Task: estimate the LAK result for LaRh$_{2}$InSn in I4mm.
Answer: N(E) within ~0.2 eV of E$_{F}$ 0.486 states/eV per atom

Task: estimate the LDA result for Hf$_{2}$Zr$_{2}$AuCu in C2/m (ε$_{biax}$ = -4.5% in the (010) plane, all other strains zero).
Answer: N(E) within ~0.2 eV of E$_{F}$ 0.548 states/eV per atom